Calculated properties

Formula	Space group	Method	Result
Ra₃In₂O₆	I4/mmm, No. 139	r²SCAN	occupation n_5s per In atom 0.6; DOS-weighted average of E − E_VBM over occupied In 5s states -4.81 eV; occupation n_5p per In atom 0.8; DOS-weighted average of E − E_VBM over occupied In 5p states -2.80 eV; occupation n_2p per O atom 5.2; DOS-weighted average of E − E_VBM over occupied O 2p states -1.35 eV
C30H34N8O8	P-1	r²SCAN+rVV10	occupation n_2p per N atom 3.4; DOS-weighted average of E − E_VBM over occupied N 2p states -4.24 eV
Ca₂Zn₄Ga₃Si	P-4m2, No. 115	r²SCAN	occupation n_3d per Zn atom 9.9; barycentre of the filled part of the Zn 3d band referenced to the Fermi energy -7.58 eV; occupation n_4s per Ga atom 1.5; barycentre of the filled part of the Ga 4s band referenced to the Fermi energy -6.44 eV; occupation n_4p per Ga atom 3.2; barycentre of the filled part of the Ga 4p band referenced to the Fermi energy -2.63 eV
Ni₂PtSb	P4/mmm, No. 123	r²SCAN	occupation n_5p per Sb atom 3.4; barycentre of the filled part of the Sb 5p band referenced to the Fermi energy -5.64 eV
La₅Sn	C2/m, No. 12	r²SCAN	occupation n_5d per La atom 2.3; barycentre of the filled part of the La 5d band referenced to the Fermi energy -1.03 eV; occupation n_4f per La atom 0.1; barycentre of the filled part of the La 4f band referenced to the Fermi energy -0.69 eV; occupation n_5s per Sn atom 1.4; barycentre of the filled part of the Sn 5s band referenced to the Fermi energy -7.09 eV
C8H6O5Zn	Pca21	r²SCAN+rVV10	occupation n_2p per O atom 4.8; DOS-weighted average of E − E_VBM over occupied O 2p states -3.40 eV
C₁₈H₁₄O₂S₂	P-1, No. 2	r²SCAN+rVV10	occupation n_3p per S atom 3.8; DOS-weighted average of E − E_VBM over occupied S 3p states -4.31 eV
Ca3Mg2Ni7	R-3m	r²SCAN	occupation n_3d per Ni atom 9.0; barycentre of the filled part of the Ni 3d band referenced to the Fermi energy -1.56 eV
Sb5(PO4)6	P1	r²SCAN	occupation n_5s per Sb atom 1.4; DOS-weighted average of E − E_VBM over occupied Sb 5s states -7.48 eV; occupation n_5p per Sb atom 1.3; DOS-weighted average of E − E_VBM over occupied Sb 5p states -6.41 eV; occupation n_3p per P atom 1.0; DOS-weighted average of E − E_VBM over occupied P 3p states -6.86 eV
TlHgGaCl₄	C2/m, No. 12	r²SCAN+rVV10	occupation n_6s per Tl atom 2.0; DOS-weighted average of E − E_VBM over occupied Tl 6s states -3.76 eV; occupation n_6p per Tl atom 0.7; occupation n_5d per Hg atom 10; DOS-weighted average of E − E_VBM over occupied Hg 5d states -4.44 eV; occupation n_4s per Ga atom 0.9
Mg3W2Al18	Fd-3m	r²SCAN	occupation n_5d per W atom 5.6; barycentre of the filled part of the W 5d band referenced to the Fermi energy -3.09 eV; occupation n_3p per Al atom 2.2; barycentre of the filled part of the Al 3p band referenced to the Fermi energy -4.27 eV
Hg₂PdBr₈	C2/m, No. 12	r²SCAN+rVV10	occupation n_5d per Hg atom 10; DOS-weighted average of E − E_VBM over occupied Hg 5d states -5.84 eV; occupation n_4d per Pd atom 8.6; DOS-weighted average of E − E_VBM over occupied Pd 4d states -3.61 eV; occupation n_4p per Br atom 5.3; DOS-weighted average of E − E_VBM over occupied Br 4p states -1.84 eV
Rb₂SrPuBr₆	P2₁/c, No. 14	r²SCAN+U	occupation n_4p per Br atom 5.6; DOS-weighted average of E − E_VBM over occupied Br 4p states -5.01 eV
C₁₅H₈BrNS₂	P-1, No. 2	r²SCAN+rVV10	occupation n_3p per S atom 3.8; DOS-weighted average of E − E_VBM over occupied S 3p states -4.21 eV; occupation n_4p per Br atom 5.0; DOS-weighted average of E − E_VBM over occupied Br 4p states -3.12 eV
CaMnIrSi₂	I-4m2, No. 119	r²SCAN	occupation n_3d per Mn atom 5.8; barycentre of the filled part of the Mn 3d band referenced to the Fermi energy -2.81 eV; occupation n_5d per Ir atom 8.2; barycentre of the filled part of the Ir 5d band referenced to the Fermi energy -3.56 eV; occupation n_3p per Si atom 3.2; barycentre of the filled part of the Si 3p band referenced to the Fermi energy -3.69 eV
Ba₂LaF₈	Immm, No. 71	r²SCAN	occupation n_5p per Ba atom 5.9; barycentre of the filled part of the Ba 5p band referenced to the Fermi energy -8.45 eV; occupation n_5d per La atom 0.9; barycentre of the filled part of the La 5d band referenced to the Fermi energy -2.19 eV; occupation n_4f per La atom 0.2; barycentre of the filled part of the La 4f band referenced to the Fermi energy -1.31 eV
La₃RhAg₂In₃	P-62m, No. 189	r²SCAN	occupation n_5d per La atom 2.2; barycentre of the filled part of the La 5d band referenced to the Fermi energy -1.99 eV; occupation n_4f per La atom 0.2; barycentre of the filled part of the La 4f band referenced to the Fermi energy -1.38 eV; occupation n_4d per Rh atom 8.3; barycentre of the filled part of the Rh 4d band referenced to the Fermi energy -2.14 eV
Tl₃Bi₂TiTe₆	C2/m, No. 12	r²SCAN+rVV10	occupation n_3d per Ti atom 2.7; DOS-weighted average of E − E_VBM over occupied Ti 3d states -1.89 eV; occupation n_5s per Te atom 1.8; DOS-weighted average of E − E_VBM over occupied Te 5s states -11.40 eV; occupation n_5p per Te atom 4.4; DOS-weighted average of E − E_VBM over occupied Te 5p states -2.88 eV
Ta₄Nb₃Pt	P4/mmm, No. 123	r²SCAN	occupation n_5d per Ta atom 3.9; barycentre of the filled part of the Ta 5d band referenced to the Fermi energy -2.02 eV; occupation n_4d per Nb atom 4.4; barycentre of the filled part of the Nb 4d band referenced to the Fermi energy -1.87 eV; occupation n_5d per Pt atom 8.8; barycentre of the filled part of the Pt 5d band referenced to the Fermi energy -4.36 eV
Tl₃VF₆	R-3m, No. 166	r²SCAN+U	occupation n_2p per F atom 5.6; DOS-weighted average of E − E_VBM over occupied F 2p states -4.58 eV
RbTl₂MgF₅	Immm, No. 71	r²SCAN	occupation n_4p per Rb atom 6.0; DOS-weighted average of E − E_VBM over occupied Rb 4p states -8.19 eV; occupation n_6s per Tl atom 1.8; DOS-weighted average of E − E_VBM over occupied Tl 6s states -2.21 eV; occupation n_6p per Tl atom 0.5; DOS-weighted average of E − E_VBM over occupied Tl 6p states -2.71 eV
NiAl₂O₄	P4₁22, No. 91	r²SCAN+U	occupation n_3d per Ni atom 8.2; DOS-weighted average of E − E_VBM over occupied Ni 3d states -2.29 eV; occupation n_3p per Al atom 0.7; DOS-weighted average of E − E_VBM over occupied Al 3p states -4.64 eV; occupation n_2p per O atom 5.2; DOS-weighted average of E − E_VBM over occupied O 2p states -3.39 eV
Mg₃Pd₄Pt₃P₂	Cmmm, No. 65	r²SCAN	occupation n_4d per Pd atom 9.4; barycentre of the filled part of the Pd 4d band referenced to the Fermi energy -3.16 eV; occupation n_5d per Pt atom 9.0; barycentre of the filled part of the Pt 5d band referenced to the Fermi energy -3.81 eV; occupation n_3p per P atom 3.6; barycentre of the filled part of the P 3p band referenced to the Fermi energy -5.00 eV
C13H7ClN2O2	P-1	r²SCAN+rVV10	occupation n_2p per C atom 2.7; DOS-weighted average of E − E_VBM over occupied C 2p states -5.04 eV; occupation n_1s per H atom 0.7; DOS-weighted average of E − E_VBM over occupied H 1s states -5.78 eV; occupation n_2p per O atom 4.6; DOS-weighted average of E − E_VBM over occupied O 2p states -3.49 eV